Calculated properties

MACE-MPA-0 (machine-learned potential) gives L12 AuPd3 (space group Pm-3m) (remark: without LO-TO splitting) a top optical phonon of 183 cm-1.